Simulation summary

scrutinyite-type tin dioxide, H$_{\mathrm{i}}$, in the growth regime where the defect forms most readily by r2SCAN with HSE06 band edges => formation energy at the VBM for charge state +1 -2.47 eV, formation energy at the VBM for charge state 0 0.64 eV
BN (F-43m), Mg on B's site next to a vacancy of B by r²SCAN (remark: Mg_B–v_B(-4) may not be converged; Mg_B–v_B can rearrange into a lower defect; v_B(-3) may not be converged) => binding energy (isolated defects minus complex) for (Mg$_{\mathrm{B}}$-V$_{\mathrm{B}}$)$^{-4}$ from Mg$_{\mathrm{B}}^{-1}$ + V$_{\mathrm{B}}^{-3}$ -1.73 eV
Er3CuSnS7 (P6_3), tin on the erbium site by r2SCAN with HSE06 band edges => emission FWHM at 300 K for electron capture in charge state 0 0.34 eV
InCrO3 (Pnma), neutral O vacancy, site 4c at 0.44 0.25 0.63, O-rich by r2SCAN+U => defect formation enthalpy ΔH$_f$ 4.9 eV